Computed values

HSE06 on r²SCAN geometries run on am-InGaZnO4, In atom (bonded to 5 O; 3.44 Å from the defect) at interstitial H (charge -1; as H on metal; nearest metals Zn at 1.6 Å, Ga at 1.8 Å, Ga at 2.7 Å, In at 3.1 Å and Ga at 3.3 Å) (remark: such values missed their lab check, which had only other elements; a learned potential made the glass; usually not the lowest form at this charge) finished: indium-115 quadrupolar coupling C_Q = 187 MHz